Computed values

Q: What does LAK give for ZnScAsSe [R3m]?
A: The cell volume per atom is 26.8 A^3/atom.

Task: estimate the r²SCAN result for Sr2Ba2AsSe2I [P2/m, no. 10].
Answer: cell volume per atom 36.3 A^3/atom

Task: estimate the vdW-DF result for Cd2ZrO4 [Imma].
Answer: cell volume per atom 15.2 A^3/atom

Task: estimate the MACE-MPA-0 (machine-learned potential) result for V2W [C2/m].
Answer: cell volume per atom 14.6 A^3/atom

Q: What does r²SCAN give for intermetallic Sr2RuGa [R3m, no. 160]?
A: The cell volume per atom is 33.0 A^3/atom.

Task: estimate the HSE result for WPt2 [Immm] (at 12 GPa).
Answer: cell volume per atom 14.5 A^3/atom

Task: estimate the r²SCAN result for intermetallic Rh3Ir [Pm-3m, no. 221] (under uniaxial strain of +3% in the [001] direction).
Answer: cell volume per atom 14.0 A^3/atom

Q: What does r2SCAN+D4 give for KAgO2 [C2/c]?
A: The cell volume per atom is 19.3 A^3/atom.

Task: estimate the HSE12 result for Mn2Ge [P63/mmc] (remark: doubtful).
Answer: cell volume per atom 17.4 A^3/atom

Task: estimate the r²SCAN result for GeSe2 [I-42d, no. 122] (+1.5% biaxial strain parallel to (110)).
Answer: cell volume per atom 28.6 A^3/atom

Task: estimate the r2SCAN+D3(BJ) result for SiH3Br [Cmc21] (at 4 GPa).
Answer: cell volume per atom 13.5 A^3/atom

Q: What does BEEF-vdW give for rocksalt CaSe [Fm-3m, no. 225]?
A: The cell volume per atom is 27.1 A^3/atom.

Q: What does GFN1-xTB (tight binding) give for GeSn8C [R3m]?
A: The cell volume per atom is 28.1 A^3/atom.

Q: What does MACE-MPA-0+D3(BJ) (machine-learned potential) give for Zn4CdBeS2TeSe3 [P1, no. 1]?
A: The cell volume per atom is 22.3 A^3/atom.

Task: estimate the GGA-PBEsol result for Zn3S2Se [P63mc, no. 186].
Answer: cell volume per atom 20.2 A^3/atom

Q: What does SOGGA11 give for zincblende Si0.5Ge0.5?
A: The cell volume per atom is 21.2 A^3/atom.

Q: What does Stillinger-Weber (force field) give for the mercury zinc telluride HgZn2Te3 [P3m1, no. 156]?
A: The cell volume per atom is 30.0 A^3/atom.

Q: What does LAK give for the hafnium palladium zinc silicide HfPdZnSi2 [I-4m2, no. 119]?
A: The cell volume per atom is 15.7 A^3/atom.

Q: What does MACE-MPA-0 (machine-learned potential) give for the platinum rhodium silicide PtRhSi [F-43m, no. 216]?
A: The cell volume per atom is 15.1 A^3/atom.

Task: estimate the r²SCAN result for Ra2AsI [R-3m, no. 166] (under uniaxial strain of -3% in the [11-20] direction).
Answer: cell volume per atom 45.6 A^3/atom

Task: estimate the PET-MAD-S 1.6 (machine-learned potential) result for ordered Sn0.5Ge0.25Si0.25 [Cm, no. 8].
Answer: cell volume per atom 22.7 A^3/atom

Q: What does vdW-DF-cx give for Cs2LiInF6 [P-3m1]?
A: The cell volume per atom is 18.2 A^3/atom.

Task: estimate the GGA-PBEsol result for MgCN2 [I-42d, no. 122].
Answer: cell volume per atom 13.9 A^3/atom

Task: estimate the DFT-LDA result for C2N2 [Pbca, no. 61].
Answer: cell volume per atom 14.5 A^3/atom